compound  system  method  remark  result
hydroxylated monoclinic ZrO2(-111), with 4.5 bridging OH per nm²  tetrakis(dimethylamido)zirconium adsorbed on a full inhibitor layer of acetylacetone (enol) (bound by Hacac + OH* → C5H7O2* + H2O; 3.0 per nm²), 1.33 nm² cell, gas at 10 Pa  transition-state theory on rev-vdW-DF2//r2SCAN+rVV10  not checked against measurements; with estimated vibrations  log10(θ) at adsorption-desorption equilibrium for the intact molecule, 250 °C, reactions ignored -10.6
clean Mo(110)  reaction [C8H17O3P]H* + MoCl5 → [C8H17O3P]MoCl4* + HCl at a full inhibitor layer of octylphosphonic acid (bound by OctPO3H2 → PC8H18O3* + ½ H2; 5.9 per nm²), less one molecule per cell,, 1.54 nm² cell  optB88-vdW//r2SCAN+rVV10  not checked against measurements; a higher saddle may lie on the way; from a constrained structure, not a true saddle; the reference layer relaxed to a lower form  E<sub>TS</sub> relative to the separated reactants 0.06 eV
bare W(110)  reaction [C4H9S]* + MoO2Cl2 → Cl* + [C4H9S]MoO2Cl at a full inhibitor layer of butanethiol (bound by BuSH → C4H9S* + ½ H2; 6.1 per nm²), less one molecule per cell,, 1.48 nm² cell, gas at 10 Pa  transition-state theory on rev-vdW-DF2//r2SCAN+rVV10  not checked against measurements; from a constrained structure, not a true saddle; the adsorbed precursor is ionized, so this holds only at about one per cell; the reference layer relaxed to a lower form; the top may be a constrained point on the way into the layer; with estimated vibrations  log10 of the rate constant from the adsorbed state in s⁻¹ at 400 °C 6.5
amorphous HfO<sub>2</sub> surface with an OH density of 6.7 nm⁻²  reaction C2H5* + H2O → C2H6O + H* at a full inhibitor layer of iodoethane (bound by EtI → C2H5* + I*; 1.7 per nm²), 1.19 nm² cell, gas at 10 Pa  transition-state theory on optB88-vdW//r2SCAN+rVV10  r2SCAN+rVV10 missed its lab check on layers' densities and losses; one patch of a glass that a learned potential made; other bonds change too  log10 of the site-normalized net reaction rate in s⁻¹ at 150 °C, with competing channels neglected -12.1; log10 of the site-normalized net reaction rate in s⁻¹ at 250 °C, with competing channels neglected -9.6; log10 of the site-normalized net reaction rate in s⁻¹ at 350 °C, with competing channels neglected -7.9; log10 of the site-normalized net reaction rate in s⁻¹ at 450 °C, with competing channels neglected -6.7
methylated amorphous SiO2 (a model of SiOCH), with 2.8 Si-CH3 and 1.4 OH per nm², carrying the product of O-H* + Mo(NMe2)4 → O-Mo(NMe2)3* + HNMe2  reaction Mo(NMe2)3* + H2 → MoH(NMe2)2* + HNMe2, 1.45 nm² cell, gas at 10 Pa  transition-state theory on HSE06-D3(BJ)//r2SCAN+rVV10  not checked against measurements; a bond of the adsorbed molecule is much longer than in the gas; one patch of a glass that a learned potential made; the reference surface isn't in its lowest form; the reference surface relaxed to a lower form; the slab may have a lower form  activation energy for reaction out of the adsorbed state from the Arrhenius equation at 250 °C 1.01 eV; log10 of the rate constant from the adsorbed state in s⁻¹ at 250 °C 3.1
AlN(0001), with NH2 on three in four of the top Al atoms and NH3 on the rest, carrying the product of N-H* + Ru(cymene)(chd) → N-Ru(cymene)(chd·H)*  reaction Ru(cymene)(chd·H)* + H2 → RuH(cymene)* + chd·H2, 1.00 nm² cell  rev-vdW-DF2//r2SCAN+rVV10  not checked against measurements; the polar slab has an unscreened field; the precursor's own reaction is doubtful  reaction energy before product desorption, relative to the separated reactants -0.82 eV; reaction energy between isolated reactants and isolated products -0.04 eV; annealed-surface reaction energy, separated reactants to separated products -0.44 eV; desorption energy of the gaseous by-product 0.78 eV
amorphous WO3 with 4.1 OH per nm² (a model of tungsten's native oxide)  reaction O-H* + MoCl5 → O-MoCl4* + HCl at a full inhibitor layer of 3-hexyne (bound by hexyne + H* → C6H11*; 2.7 per nm²), less one molecule per cell,, 1.46 nm² cell, gas at 10 Pa  transition-state theory on r2SCAN+rVV10  not checked against measurements; from a constrained structure, not a true saddle; one patch of a glass that a learned potential made; the products lie above the transition state; with estimated vibrations  activation energy for reaction out of the adsorbed state from the Arrhenius equation at 400 °C 0.97 eV; log10 of the attempt frequency for reaction from the adsorbed state in s⁻¹ at 400 °C 14.0; log10 of the rate constant from the adsorbed state in s⁻¹ at 400 °C 6.8; log10 of the reactive sticking probability at 400 °C -5.2
clean Ru(0001)  TaCl5 adsorbed on a full inhibitor layer of (dimethylamino)trimethylsilane (bound by SiMe3(NMe2) → SiC5H14N* + ½ H2; 1.9 per nm²), less one molecule per cell,, 1.57 nm² cell  transition-state theory on optB88-vdW//r2SCAN+rVV10  not checked against measurements; with estimated vibrations  Arrhenius activation energy E<sub>a</sub>,des for desorption of the intact molecule, T = 400 °C 3.59 eV; log10 of the molecular desorption rate constant in s⁻¹ at 250 °C -16.6; log10 of the molecular desorption rate constant in s⁻¹ at 400 °C -8.8; log10 of the molecular desorption rate constant in s⁻¹ at 550 °C -4.0
bare TiN(100)  reaction [C8H17O3P]H* + MoCl5 → [C8H17O3P]MoCl4* + HCl at a full inhibitor layer of octylphosphonic acid (bound by OctPO3H2 → PC8H18O3* + ½ H2; 5.0 per nm²), less one molecule per cell,, 1.78 nm² cell  r2SCAN+rVV10  not checked against measurements; an unconfirmed saddle; the adsorbed precursor is ionized, so this holds only at about one per cell  energy barrier with respect to the adsorbed state 1.05 eV
clean Rh(111)  reaction MoO2Cl2 → MoOCl2* + O* at a full inhibitor layer of butanethiol (bound by BuSH → C4H9S* + ½ H2; 7.0 per nm²), less one molecule per cell,, 0.99 nm² cell  r2SCAN+rVV10  an unconfirmed saddle; r2SCAN+rVV10's magnetism here may be an artefact; the reference layer relaxed to a lower form  d<sub>TS</sub>(Mo–O), reacting atoms 2.38 Å; d<sub>TS</sub>(Mo–Rh), reacting atoms 2.95 Å; d<sub>TS</sub>(O–Rh), reacting atoms 2.01 Å
Cu2O(100) with 5.6 bridging OH per nm² (a model of copper's native oxide), carrying the product of Ru(C6H6)(chd) → C12H13Ru* + H* (by C-H scission, and then H2O leaves to the gas, taking the surface's OH with it)  reaction Ru(chd)(C6H5)* + H2 → Ru(C6H5)(H2)* + chd (with the co-reactant's H-H bond parted), 1.43 nm² cell  r2SCAN+rVV10  the precursor's own reaction is doubtful  length of the Ru-H bond created by the reaction, measured in the product 1.60 Å
bare Cu(111)  reaction Ru(C6H6)(chd) → C12H13Ru* + H* (by C-H scission; Ru(C6H6)(chd) = (benzene)(1,3-cyclohexadiene)ruthenium), 0.88 nm² cell  r2SCAN+rVV10  this method missed its lab check on barriers  energy barrier with respect to the adsorbed state 0.93 eV; E<sub>TS</sub> relative to the separated reactants -0.02 eV
disordered RuO<sub>2</sub> adlayer on Ru(0001) with surface OH coverage of 3.8 per nm² (model of native RuOx on Ru)  reaction C3H9OSi* + H2O → C3H10OSi + OH* at a full inhibitor layer of (dimethylamino)trimethylsilane (bound by SiMe3(NMe2) + H* → SiC3H9* + C2H7N; 2.5 per nm²), 1.57 nm² cell  RPBE//r2SCAN+rVV10  r2SCAN+rVV10 missed its lab check on layers' densities and losses; a structure isn't fully relaxed; its electronic state is in doubt; one patch of a glass that a learned potential made  reaction energy before product desorption, relative to the separated reactants 0.83 eV; desorption energy of the gaseous by-product -1.49 eV
wurtzite CoO(0001) with 5.7 bridging OH per nm² (a model of cobalt's native oxide)  reaction Ru(tmm)(CO)3 → C7H5O3Ru* + H* (by C-H scission, and then H2O leaves to the gas; Ru(tmm)(CO)3 = tricarbonyl(trimethylenemethane)ruthenium) at a full inhibitor layer of 3-hexyne (bound by hexyne + H* → C6H11*; 2.8 per nm²), 1.40 nm² cell, gas at 10 Pa  transition-state theory on HSE06-D3(BJ)//r2SCAN+rVV10  not checked against measurements; an unconfirmed saddle; with estimated vibrations  activation energy for reaction out of the adsorbed state from the Arrhenius equation at 250 °C 2.80 eV; log10 of the rate constant from the adsorbed state in s⁻¹ at 250 °C -14.1; log k<sub>b</sub> (base 10, backward reaction, s⁻¹) at 250 °C 11.4; log10 of the reactive sticking probability at 250 °C -35.3
clean c-TaN(100), distorted  reaction Hf(OiPr)4 → C12H27HfO4* + H* (by C-H scission, with the H going to the surface's N; Hf(OiPr)4 = tetraisopropoxohafnium), 1.54 nm² cell, gas at 10 Pa  transition-state theory on optB88-vdW//r2SCAN+rVV10  r2SCAN+rVV10 missed its lab check on sticking probabilities; a structure isn't fully relaxed; its electronic state is in doubt; the ideal slab's distortion is peculiar to this cell; with estimated vibrations  log10 of the rate constant from the adsorbed state in s⁻¹ at 250 °C -0.6
bare CoSi2(111), ending in a Si-Co-Si trilayer  reaction [C6H6N]* + MoCl5 → Cl* + [C6H6N]MoCl4 at a full inhibitor layer of aniline (bound by aniline → C6H6N* + H*; 3.6 per nm²), 1.10 nm² cell  optB88-vdW//r2SCAN+rVV10  not checked against measurements; an unconfirmed saddle; the adsorbed precursor is ionized, so this holds only at about one per cell  energy barrier with respect to the adsorbed state 1.80 eV
hydroxylated hexagonal La2O3(0001), with 10.0 OH per nm²  reaction [C6H6N]* + MoO2Cl2 → Cl* + [C6H6N]MoO2Cl at a full inhibitor layer of aniline (bound by aniline + OH* → C6H6N* + H2O; 3.3 per nm²), 1.20 nm² cell, gas at 10 Pa  transition-state theory on optB88-vdW//r2SCAN+rVV10  not checked against measurements; from a constrained structure, not a true saddle; the constraint may raise the top; the slab has a lower form; the surface has many forms, and lower ones may exist; with estimated vibrations  activation energy for reaction out of the adsorbed state from the Arrhenius equation at 400 °C 0.57 eV; log10 of the rate constant from the adsorbed state in s⁻¹ at 400 °C 7.0; log10 of the reactive sticking probability at 400 °C -3.9
SiC (4H polytype, (0001) surface, one OH bound to each top Si)  methoxo(methyl)bis(methylcyclopentadienyl)hafnium adsorbed, 0.98 nm² cell, gas at 10 Pa  transition-state theory on ωB97M-V//r2SCAN+rVV10  not checked against measurements; on the hexagonally stacked one of this polytype's two terraces  log10(θ) at adsorption-desorption equilibrium for the intact molecule, 250 °C, reactions ignored -6.7
Si<sub>0.5</sub>Ge<sub>0.5</sub>(100)-2×1 surface with one hydrogen atom bonded to each end of every dimer  reaction Ge-H* + Si3H8 → Ge-SiH3* + SiH3(SiH3), 1.22 nm² cell, gas at 10 Pa  transition-state theory on HSE06-D3(BJ)//r2SCAN+rVV10  r2SCAN+rVV10 missed its lab check on sticking probabilities; one random arrangement of the alloy; with estimated vibrations  log10 of the site-normalized net reaction rate in s⁻¹ at 150 °C, with competing channels neglected -18.6; log10 of the site-normalized net reaction rate in s⁻¹ at 250 °C, with competing channels neglected -15.2; log10 of the site-normalized net reaction rate in s⁻¹ at 350 °C, with competing channels neglected -12.9; log10 of the site-normalized net reaction rate in s⁻¹ at 450 °C, with competing channels neglected -11.2
clean C54-TiSi<sub>2</sub>(001)  H2O adsorbed on a full inhibitor layer of bis(dimethylamino)dimethylsilane (bound by SiMe2(NMe2)2 → SiC4H12N* + C2H6N*; 1.3 per nm²), 1.57 nm² cell  rev-vdW-DF2//r2SCAN+rVV10  r2SCAN+rVV10 missed its lab check on layers' densities and losses; the slab has a lower form  molecular ΔE<sub>ads</sub> (negative for binding) -0.67 eV
a-Si<sub>2</sub>N<sub>2</sub>O (NH<sub>2</sub>: 1.7 nm⁻², OH: 3.4 nm⁻², NH: 3.4 nm⁻²)  reaction N-H* + Ru(dmbd)(CO)3 → N-Ru(CO)3(dmbd·H)* (Ru(dmbd)(CO)3 = tricarbonyl(2,3-dimethylbutadiene)ruthenium), 1.18 nm² cell, gas at 10 Pa  transition-state theory on ωB97M-V//r2SCAN+rVV10  r2SCAN+rVV10 missed its lab check on sticking probabilities; a lower path may exist; its edge-sharing tetrahedra may be unusually reactive; one patch of a glass that a learned potential made; the slab has a lower form; with estimated vibrations  log10 of the rate constant from the adsorbed state in s⁻¹ at 250 °C -6.3
Si(100)-(2×1), with one OH and one H on each dimer, and every OH on the same side of the row  reaction O-H* + MoCl5 → O-MoCl4* + HCl at a full inhibitor layer of (dimethylamino)trimethylsilane (bound by SiMe3(NMe2) + H* → SiC3H9* + C2H7N; 3.4 per nm²), less one molecule per cell,, 1.18 nm² cell, gas at 10 Pa  transition-state theory on rev-vdW-DF2//r2SCAN+rVV10  not checked against measurements; its electronic state is in doubt; with estimated vibrations  log k<sub>b</sub> (base 10, backward reaction, s⁻¹) at 400 °C 3.0; log10 of the reactive sticking probability at 400 °C -8.3
a-Si<sub>3</sub>N<sub>4</sub> surface bearing 4.3 NH<sub>2</sub> groups and 4.3 NH groups per nm²  reaction N-H* + Rh(acac)3 → N-Rh(acac)2* + Hacac (Rh(acac)3 = tris(acetylacetonato)rhodium), 2.33 nm² cell, gas at 10 Pa  transition-state theory on ωB97M-V//r2SCAN+rVV10  not checked against measurements; its edge-sharing tetrahedra may be unusually reactive; one patch of a glass that a learned potential made; the slab has a lower form  E<sub>a</sub>,des of the gaseous product at 250 °C (Arrhenius) 1.32 eV; log10[k<sub>des</sub>(product) (s⁻¹)] at 250 °C 6.6
amorphous MoO3 with 4.1 OH per nm² (a model of molybdenum's native oxide), carrying the product of O-H* + Ru(EtCp)(dmpd) → O-Ru(EtCp)* + Hdmpd  H2 adsorbed, 1.46 nm² cell  transition-state theory on HSE06-D3(BJ)//r2SCAN+rVV10  not checked against measurements; one patch of a glass that a learned potential made; the precursor's own reaction is doubtful  Arrhenius activation energy E<sub>a</sub>,des for desorption of the intact molecule, T = 250 °C 0.03 eV; log10 of the molecular desorption rate constant in s⁻¹ at 150 °C 12.1; log10 of the molecular desorption rate constant in s⁻¹ at 250 °C 12.2; log10 of the molecular desorption rate constant in s⁻¹ at 350 °C 12.2; log10 of the molecular desorption rate constant in s⁻¹ at 450 °C 12.2